First-principles data

compound & symmetry & system & theory & remark & result & measured \\
\hline
monoclinic Ba$_{2}$CaIn$_{2}$Sb$_{4}$ & C2/m & - & r²SCAN & - & average distance from Ba to its 7 nearest neighbors 3.652 angstrom & - \\
monoclinic VWO$_{4}$ & P2$_{1}$/m & 4:4 superlattice & MACE-MPA-0 (machine-learned potential) & doubtful: it relaxed to a cell whose proportions differ from the given one's by over 8% & mean atomic volume 12.5 A^3/atom & - \\
rhombohedral Nb$_{3}$TaTiMo$_{2}$ & R3m & 1:1 superlattice & HISS & - & calculated band gap 0.00 eV & - \\
orthorhombic Hf$_{4}$PdCu & Cmmm & - & GGA-PBEsol & - & E$_{form}$ -0.34 eV atom⁻¹ & - \\
Cu3Au-type Ni$_{3}$Mn & - & - & LDA & - & calculated band gap 0.00 eV & band gap 0 eV (ordered fcc, metallic, no gap) \\
monoclinic RhLiZnGa & Pm & 1:1 superlattice & r²SCAN & - & average distance from Zn to its 11 nearest neighbors 2.674 angstrom; average distance from Li to its 11 nearest neighbors 2.681 angstrom & - \\
FeCl$_{2}$ & - & two-dimensional (2D) nanosheet, bilayer, one layer rotated by 180°, Cl directly above Cl & HSEsol & doubtful: this k-mesh is coarse for a metal & WF 5.54 eV & - \\
orthorhombic V$_{2}$B$_{3}$ & Cmcm & - & HSE & - & calculated band gap 0.00 eV & - \\
tetragonal Fe$_{4}$Ti$_{2}$SiGe & P4/nmm & 2:2 superlattice & SCAN+rVV10 & - & direction-averaged hole mass m$_{h}$ (harmonic mean) 0.453 m_e & - \\
Th2CuAgAsPO2 & Pm & 2 + 2 superlattice & r²SCAN & - & average distance from As to its 4 nearest neighbors 2.619 angstrom; average distance from P to its 4 nearest neighbors 2.535 angstrom & - \\
rhombohedral Hg$_{4}$SrBiAs & R3m & 1:1 superlattice & GGA-PBEsol & - & E$_{form}$ -0.22 eV atom⁻¹ & - \\
trigonal NaScS$_{2}$ & P3m1 & - & HSE & - & median photon energy hν for optical transitions 6.466 eV & - \\
orthorhombic Ba$_{2}$Ca$_{2}$Mg$_{3}$Cd & Fmmm & 1:1 superlattice & PET-OMat-S (machine-learned potential) & - & Debye temperature from elastic constants 197.8 K & - \\
tetragonal Zn$_{2}$SeS & P$\bar{4}$m2 & 3:3 superlattice & HSE & - & calculated band gap 2.64 eV & - \\
TiTaMoCo & Imm2 & - & PBEsol+DMFT & - & calculated band gap 0.00 eV & - \\
monoclinic Y$_{4}$PTeSe$_{2}$ & P2/m & - & GGA-PBEsol & - & average DOS within approximately ±0.4 eV of the Fermi level 0.382 states/eV per atom & - \\